[r2SCAN+rVV10] pseudomorphic Pt on V(110), 3 monolayers (remark: the program warned about an electronic state; the slab's magnetism may be an artefact): work function, φ = 5.85 eV, closest film–substrate contact to V, first film layer = 2.61 Å, average Bader charge of the first-layer atoms = -0.45 e, surface-layer spin moment per atom, magnitude, from Hirshfeld analysis = 0.00 μB, d-band center of the topmost atomic layer (EF = 0) = -2.52 eV
[rev-vdW-DF2//r2SCAN+rVV10] N-covered Mo(100) at a coverage of 1.3 N atoms/nm², starting from the clean surface, simulation cell with a 0.79 nm² cross-section parallel to the surface (remark: r2SCAN+rVV10 missed its lab check on level shifts; r2SCAN+rVV10's magnetism here may be an artefact): E_vac − EF = 4.20 eV, ΔΦ relative to the unmodified surface = -0.16 eV
[RPBE//r2SCAN+rVV10] F-covered Al(111) at a coverage of 1.2 F atoms/nm², starting from the clean surface, simulation cell with a 0.83 nm² cross-section parallel to the surface (remark: r2SCAN+rVV10 missed its lab check on level shifts): E_vac − EF = 4.58 eV, ΔΦ relative to the unmodified surface = 0.56 eV
[r2SCAN+rVV10] Ru (0001), bare, inhibitor layer of diethyl sulfide (bound by Et2S → C2H5S* + C2H5*), 1.57 nm² supercell, coverage of 0.6 molecules/nm² (remark: this form may be reached only by further steps): work function φ = 4.25 eV
[rev-vdW-DF2] Si-terminated Mo₅Si₃(110) with an adlayer of Br atoms, 1.01 nm² of surface per periodic cell: Φ at 1.0 adsorbates per nm² = 4.93 eV, mean atoms-in-molecules (Bader) net charge per adsorbate at 1.0 per square nanometre = -0.46 e, Φ at 2.0 adsorbates per nm² = 4.94 eV, mean atoms-in-molecules (Bader) net charge per adsorbate at 2.0 per square nanometre = -0.45 e, Φ at 3.0 adsorbates per nm² = 4.94 eV, mean atoms-in-molecules (Bader) net charge per adsorbate at 3.0 per square nanometre = -0.45 e
[r2SCAN+rVV10] Ag on Mg(0001) in pseudomorphic registry, 3 ML film: work function, φ = 4.19 eV, closest film–substrate contact to Mg, first film layer = 2.83 Å, surface-layer spin moment per atom, magnitude, from Hirshfeld analysis = 0.00 μB, d-band center of the topmost atomic layer (EF = 0) = -4.22 eV
[PBEsol on rescaled r2SCAN geometries] CoSi2 (Fm-3m), free-standing 0.61 nm thick (111) film, 6 atomic layers, both faces Si-terminated and cut 0.77 Å above the next Co layer (remark: this method missed its lab check on elements' work functions): electron work function = 5.21 eV
[RPBE on rescaled r2SCAN geometries] Ir (Fm3̄m, No. 225), freestanding 0.77 nm (100) film, slab of 4 atomic layers, ordered H adlayer (6.7 atoms/nm²) on the top surface (remark: this method missed its lab check on elements' work functions): WF (avg. of top and bottom faces) = 5.43 eV
[rev-vdW-DF2] adsorbed layer of fluorine atoms on the Si termination of C49-TiSi₂(021) (lattice constants a < c < b), 1.36 nm² of surface per periodic cell: Φ at 0.7 adsorbates per nm² = 4.93 eV, mean atoms-in-molecules (Bader) net charge per adsorbate at 0.7 per square nanometre = -0.86 e, Φ at 2.2 adsorbates per nm² = 4.87 eV, mean atoms-in-molecules (Bader) net charge per adsorbate at 2.2 per square nanometre = -0.86 e, Φ at 3.7 adsorbates per nm² = 5.11 eV, mean atoms-in-molecules (Bader) net charge per adsorbate at 3.7 per square nanometre = -0.86 e
[rev-vdW-DF2] an adlayer of Cp on Si-terminated TiSi(210) (axes b < c < a), 1.95 nm² cell: Φ at 0.5 adsorbates per nm² = 4.38 eV, mean atoms-in-molecules (Bader) net charge per adsorbate at 0.5 per square nanometre = -0.44 e, Φ at 1.0 adsorbates per nm² = 4.22 eV, mean atoms-in-molecules (Bader) net charge per adsorbate at 1.0 per square nanometre = -0.46 e, Φ at 1.5 adsorbates per nm² = 4.13 eV, mean atoms-in-molecules (Bader) net charge per adsorbate at 1.5 per square nanometre = -0.48 e
[rev-vdW-DF2] an adlayer of CH3 on Si-terminated tetragonal MoSi2(112), 1.24 nm² cell (remark: the surface itself rearranges): Φ at 10.5 adsorbates per nm² = 3.78 eV, mean atoms-in-molecules (Bader) net charge per adsorbate at 10.5 per square nanometre = -0.67 e, Φ at 12.9 adsorbates per nm² = 3.40 eV, mean atoms-in-molecules (Bader) net charge per adsorbate at 12.9 per square nanometre = -0.67 e
[rev-vdW-DF2] adsorbed CH₃ on the Ru/Si-terminated (110) surface of CsCl-type RuSi, 0.97 nm² of surface per periodic cell (remark: the surface itself rearranges; at best metastable in rev-vdW-DF2; a forced packing, past saturation): Φ at 13.4 adsorbates per nm² = 4.02 eV, mean atoms-in-molecules (Bader) net charge per adsorbate at 13.4 per square nanometre = -0.47 e